## InAlGaAs2Sb [P1]
DFT-PBEsol results
remark: doubtful: it relaxed to a cell whose proportions differ from the given one's by over 8%
mean atomic volume: 26.4 Å3/atom

## Al₄Ga₆N₁₂ScY [C2]
MACE-MPA-0 (machine-learned potential) results
mean atomic volume: 12.0 Å3/atom